With r²SCAN+U, we obtain for LiMnVF6 (P321) a linear pressure coefficient of E_g of -3.7 meV/GPa, a calculated hydrostatic deformation potential of the gap (dE_g/dlnV) of 0.31 eV, a calculated volume deformation potential of the minimum direct band gap of 0.31 eV, a volume dependence of the magnetic moment, ∂ln m/∂ln V of 0.05 and a K of 84.3 GPa.

With r²SCAN, we obtain for F₆HoKRb₂ (#14) (remark: 4f levels left out) a linear pressure coefficient of E_g of 136 meV/GPa, a calculated hydrostatic deformation potential of the gap (dE_g/dlnV) of -4.74 eV, a calculated volume deformation potential of the minimum direct band gap of -4.87 eV and a K of 35.0 GPa.